Calculated properties

Crystal, Space group, Case, Method, Calculated band gap [eV]
C14H18Br2At2N2, #2, "[100] axis strained by +1.5%, remaining dimensions unchanged", GAM, 2.32
CuIn5, #123, under biaxial strain of -4.5% in the (100) plane, PBEsol, 0.00